DFT results

HSE06 gives MgCdZn$_{4}$Se$_{4}$STe in No. 1 (remark: doubtful: it includes the strain energy of another functional's geometry) an enthalpy of mixing ΔH$_{mix}$ from the P1 end members Mg$_{2}$Zn$_{4}$Se$_{4}$STe and Cd$_{2}$Zn$_{4}$Se$_{4}$STe of 2.894 meV per atom.